First-principles data

Crystal, System, Theory, Remark, Result
"clean, 2×1-reconstructed (001) face of silicon", "band of the rock of SiH3 bonded to Ge (2 modes per cell) at the reacting site after the step SiH4(g) → SiH3* + H* (at neighbouring atoms of two dimers in one row (bare Si and bare Ge)), 2.4 nm² surface cell", r2SCAN+rVV10, not checked against measurements; the product may have lower forms, infrared intensity per cell for polarization perpendicular to the surface 0.7 km/mol
α-cristobalite SiO2(101) with 4.9 single silanols per nm², "band of the O-H stretch of OH bonded to Al (2 modes per cell) at the reacting site before the step Al-O-H* + Hf(NMe2)4 → Al-O-Hf(NMe2)3* + HNMe2 (earlier: AlMe3 monomer binds at O-H and loses Me as CH4, then H2O replaces the grafted group's Me with OH, releasing CH4 (twice)), 1.6 nm² cell", r2SCAN+rVV10, not checked against measurements, infrared intensity per cell for polarization perpendicular to the surface 50 km/mol
amorphous InGaZnO4 surface with 6.9 OH groups per nm², "band of the bend of OH bonded to Ga (one mode per cell) at the reacting site before the step O-H* + O-SiMe2(NMe2)* → (O)2SiMe2* + HNMe2 (earlier: SiMe2(NMe2)2 binds at O-H and loses NMe2 as HNMe2), 1.2 nm² surface cell", PBEsol, "not checked against measurements; one small patch, and a learned potential made the glass", infrared intensity per cell for polarization perpendicular to the surface 11 km/mol
β-Si3N4(0001) with 6.0 NH2 and 6.0 NH per nm², "band of the bend of NH bonded to two Si (the 2nd highest in wavenumber of 4 such; one mode per cell) at the reacting site after the step N-H* + SiCl4 → N-SiCl3* + HCl, 1.5 nm² cell", r2SCAN+rVV10, not checked against measurements; the product may have lower forms, infrared intensity per cell for polarization perpendicular to the surface 0.1 km/mol
hydroxylated monoclinic HfO2(-111) with terminal and bridging OH densities of 2.3 and 2.3 nm⁻² respectively, "band of the antisymmetric C-H stretch of CH2 bonded to C and Ga (mixed with the antisymmetric C-H stretch of CH3 bonded to C; one mode per cell) at the reacting site after the step O-H* + GaEt3 → O-GaEt2* + C2H6, 1.3 nm² surface cell", rev-vdW-DF2, not checked against measurements; the product may have lower forms, infrared intensity per cell for polarization perpendicular to the surface 3.8 km/mol
Ru(0001) (clean), "band of the skeletal bend at N bonded to two C and two Ru (mixed with the antisymmetric Ru-N stretch of N bonded to two C and two Ru; skeletal bend at Ru bonded to N and 9 Ru; the 2nd highest in wavenumber of 3 such; one mode per cell) at the reacting site before the step NMe2* + H* → HNMe2 (earlier: HNMe2 dissociates at a bond to H), 1.0 nm² surface cell", r2SCAN+rVV10, not checked against measurements, infrared intensity per cell for polarization perpendicular to the surface 0.0 km/mol
hydroxylated α-Al2O3(0001) surface with 15.3 bridging OH groups per nm², "band of the O-H stretch of hydrogen-bonded OH bonded to two Al and Hf (one mode per cell) at the reacting site after the step O-H* + O-Hf(OH)3* → (O)2Hf(OH)2* + H2O (earlier: HfCl4 binds at O-H and loses Cl as HCl, then H2O replaces the grafted group's Cl with OH, releasing HCl (three times)), 1.4 nm² surface cell", PBEsol, "not checked against measurements; the product may have lower forms; rough, from few k-points", "I_IR per cell (in-plane, x + y) 980 km/mol"
H-terminated Ge(111) (one H per surface Ge atom), "band of the Ge-H stretch of GeH bonded to three Ge (the lower in wavenumber of 2 such; 2 modes per cell) at the reacting site after the step Ge-H* + SiMe3(NMe2) → Ge-SiMe3* + HNMe2, 1.2 nm² surface cell", rev-vdW-DF2, not checked against measurements; the product may have lower forms, infrared intensity per cell for polarization perpendicular to the surface 38 km/mol